Si(100) 2×1 with both atoms of every dimer bearing one H, etch step (*O)2(*SiH)SiF + HF(g) + H2O(g) → (*O)2SiF2 + *SiH2 + H2O(g) (HF breaking the Si-Si dimer bond, with H2O as the proton's relay; O inserted in two of its back bonds), 1.18 nm² surface cell; ωB97M-V//r2SCAN+rVV10 (remark: r2SCAN+rVV10 missed its lab check on barriers); activation barrier (from the adsorbed state): 1.37 eV; transition-state energy (relative to the separated reactants): 0.57 eV; reverse barrier (from the adsorbed products): 2.84 eV
AlN(10-10) with full NH₂ coverage of the surface Al sites and full H coverage of the surface N sites (one per site), reaction N-H* + SiH3(NiPr2) → N-SiH3* + HNiPr2 (first ligand exchange), 0.93 nm² surface cell; r2SCAN+rVV10 (remark: this method missed its lab check on barriers; a higher saddle may lie on the way); activation barrier (from the adsorbed state): 0.82 eV; transition-state energy (relative to the separated reactants): 0.27 eV; reverse barrier (from the adsorbed products): 0.80 eV; overall barrier (largest rise from any state to a later one, desorption included): 0.82 eV
methyl-terminated amorphous SiO₂ with residual OH (2.8 Si-CH₃ and 1.4 OH per nm²), a model of SiOCH, reaction OH* + benzotriazole → C6H4N3* + H2O, 1.45 nm² supercell; rev-vdW-DF2//r2SCAN+rVV10 (remark: r2SCAN+rVV10 missed its lab check on barriers; one patch of a glass that a learned potential made; the slab may have a lower form); activation barrier (from the adsorbed state): 1.40 eV; transition-state energy (relative to the separated reactants): 0.50 eV
otherwise clean Si(001)-(2×1) with one subsurface Ge atom directly below the reaction site, reaction SiH2* → SiH* + H* (decomposition of an adsorbed fragment; the group's H moves to a surface Si atom that is two bonds from its site) bridging the two atoms of one dimer (Si and Si), 2.36 nm² surface cell; RPBE//r2SCAN+rVV10 (remark: r2SCAN+rVV10 missed its lab check on barriers; the path was followed in a higher electronic state); activation barrier: 1.01 eV; reverse barrier: 0.82 eV
clean (110) facet of W, reaction Zr(NMe2)4 → C8H23N4Zr* + H* (by C-H scission; Zr(NMe2)4 = tetrakis(dimethylamido)zirconium) at a full inhibitor layer of aniline (bound by aniline → C6H6N* + ½ H2; 2.0 per nm²), 1.48 nm² supercell; r2SCAN+rVV10 (remark: not checked against measurements; its electronic state is in doubt); activation barrier (from the adsorbed state): 0.51 eV
amorphous WO3 with 4.1 OH per nm² (a model of tungsten's native oxide), reaction RuCpEt(CO)2 → Ru(C5H5)Et(CO)* + CO (RuCpEt(CO)2 = dicarbonyl(cyclopentadienyl)(ethyl)ruthenium), 1.46 nm² cell; r2SCAN+rVV10 (remark: this method missed its lab check on barriers; may be too low, as electrons probably enter the slab's coarsely sampled conduction band; one patch of a glass that a learned potential made); activation barrier (from the adsorbed state): 1.98 eV; transition-state energy (relative to the separated reactants): 1.16 eV
hydroxylated m-ZrO₂(-111) with 4.5 bridging OH/nm², reaction HfCl4 → HfCl3* + Cl*, 1.33 nm² supercell; ωB97M-V//r2SCAN+rVV10 (remark: r2SCAN+rVV10 missed its lab check on barriers; an unconfirmed saddle; includes a rearrangement of the surface; the saddle may be that of another motion); activation barrier (from the adsorbed state): 1.39 eV
clean (0001)-oriented α-Al₂O₃ slab, ligand transfer O* + CCl4 → O-CCl3* + Cl*, which hands Cl to a top Al atom (originally bonded to 3 O), 1.37 nm² surface cell; rev-vdW-DF2//r2SCAN+rVV10 (remark: not checked against measurements; the saddle may be that of another motion); activation barrier (from the adsorbed state): 0.41 eV; transition-state energy (relative to the separated reactants): -0.22 eV; overall barrier (largest rise from any state to a later one): 0.41 eV
clean (2×4)-reconstructed (001) surface of GaP with mixed dimers, reaction PH3(g) → PH2* + H* (dissociative adsorption; PH2 goes to the Ga atom and H to the P atom) at the two atoms of one dimer (bare Ga and bare P), 2.36 nm² surface cell; RPBE//r2SCAN+rVV10 (remark: r2SCAN+rVV10 missed its lab check on barriers); activation barrier (from the adsorbed state): 0.95 eV; transition-state energy (relative to the separated reactants): 0.66 eV; reverse barrier: 1.21 eV
bare TiN(100), reaction MoCl5 → MoCl4* + Cl* at a full inhibitor layer of butylphosphonic acid (bound by BuPO3H2 → PC4H10O3* + ½ H2; 5.6 per nm²), less one molecule per cell,, 1.78 nm² cell; optB88-vdW//r2SCAN+rVV10 (remark: not checked against measurements; an unconfirmed saddle; the adsorbed precursor is ionized, so this holds only at about one per cell); activation barrier (from the adsorbed state): 0.75 eV
unmodified (001) face of monoclinic-phase HfO₂, etch step (*Cl)3(*O)(*OH)HfCl → the surface without it + HfCl4(g) (HfCl4 leaving; once the site has reacted with 4 HCl), 1.06 nm² surface cell; ωB97M-V//r2SCAN+rVV10 (remark: not checked against measurements; a lower path may exist; it's only for a move to another site; the saddle may be that of another motion; the surface is metastable, as it has a lower form); activation barrier (from an intermediate): 0.56 eV; reverse barrier (from the adsorbed products): 1.50 eV; overall barrier (largest rise from any state to a later one, desorption included): 2.91 eV
bare Mo(110), reaction Si(OH)(OtBu)3 → C12H27O4Si* + H* (by O-H scission; Si(OH)(OtBu)3 = tris(tert-butoxy)(hydroxy)silane), 1.12 nm² cell; rev-vdW-DF2//r2SCAN+rVV10 (remark: r2SCAN+rVV10 missed its lab check on barriers; crowded by its periodic images; the adsorbed molecule has a nearly broken bond); activation barrier (from the adsorbed state): 0.30 eV